* CdInGaTe2S2 [P1], same cell size and shape as ZnInGaTe2S2: TASK theoretical smallest direct gap 2.169 eV
* CdPb3S3Se [R3m]: HSE06 theoretical smallest direct gap 1.111 eV
* Cd4ZnSeTe4 [I-4m2], -1.5% biaxial strain in the (001) plane: HSE06 theoretical smallest direct gap 1.449 eV, energy relative to the unstrained structure 2.214 meV atom⁻¹, mean in-plane normal stress in the tension-positive convention -0.730 GPa
* SnGeSe4 [C2/m], +1.5% biaxial strain in the (100) plane, other dimensions held: HSE06+D3(BJ) theoretical smallest direct gap 1.004 eV